[PBEsol] Fe6GaGe (Fm-3m): energy of mixing from Fe3Ge and Fe3Ga in the Pm-3m structure = -6.928 meV/atom, Poisson's ratio (Hill average) = 0.321, longitudinal speed of sound in a polycrystal = 6.141 km/s, transverse speed of sound in a polycrystal = 3.152 km/s, elastic Debye temperature = 462.3 K